Formula, Space group, Theory, Remark, K0 [GPa]
Cd1 In2 La1 Zn1, I-4m2, PET-MAD-S 1.6 (machine-learned potential), -, 68
Ga2 Se2 Si1 Sn1, R3m, rVV10, -, 35
scandium(III) selenide (Sc2Se3), R-3c, DFT-HSE06, -, 72
Al4 As2 P1 Sb1, I-4, DFT-PBEsol, -, 70
SrCaMgPBi, Cmc21, DFT-HSE06, -, 39
CuAu3Sn4Sb4, P-43m, DFT-PBEsol, -, 78
Al1 Ga2 P2 Sb1, I-4m2, PET-OMAD-S (machine-learned potential), -, 68
Ga4AlAsP4, R3m, PET-OMAD-S (machine-learned potential), -, 76
Nb6RuIr, Pm-3, DFT-PBEsol, -, 234
Al1 B1 P1 Sb1, R3m, PET-MAD-S 1.6 (machine-learned potential), -, 85
Au8 Ta1 Zr1, Cmmm, PET-OMAD-S (machine-learned potential), -, 161
Al1 Cl6 Sc1, C2, rVV10, -, 20
Cd2 Hg2 S1 Se2 Te1, Amm2, DFT-r2SCAN, -, 49
Al1 O3 P1 Se1, P1, DFT-PBEsol, -, 24
B1 Lu1 Ru3, Pm-3m, HISS+SOC, -, 229
Au1 Li1 Sb2, C2/m, DFT-PBEsol, doubtful: it relaxed to a cell whose proportions differ from the given one's by over 8%, 47
NbRu2, P-6m2, DFT-PBEsol, -, 267
C1 Hf1 Sn1 Zr1, P-3m1, DFT-PBEsol, -, 144
Bi3 Mn6 S2 Se1, C2/m, DFT-PBEsol, -, 67
C4 Mo2 Si1 Zr1, P3m1, DFT-PBEsol, -, 204
La1 Mn2 O6, P-31m, SevenNet-0 (machine-learned potential), -, 120
As2 Ga4 N1 Sb1, I-42m, MACE-MPA-0 (machine-learned potential), -, 60
Cu2 Rb2 S1 Se1, Amm2, MACE-MPA-0+D3(BJ) (machine-learned potential), -, 19
HP3-silicon disulfide, -, DFT-r2SCAN, -, 30
AuCuInGaTe4, I-4, DFT-PBEsol, -, 53
LiBaAs, P-6m2, PET-OMAD-S (machine-learned potential), -, 35
Au1 In2 Nb1, P4/mmm, DFT-PBEsol, -, 133
Ga3SeS2, P-1, HSE06+D3(BJ), -, 39
Ga1 N2 Y1, P2/m, DFT-HSE06, -, 178
Hf2 Li1 N3, P-3m1, PET-OMAD-S (machine-learned potential), -, 145
NbV2Ga3, C2/m, PET-OMAD-S (machine-learned potential), -, 150
calcium magnesium silicide (CaMgSi), F-43m, PBEsol+D3, -, 48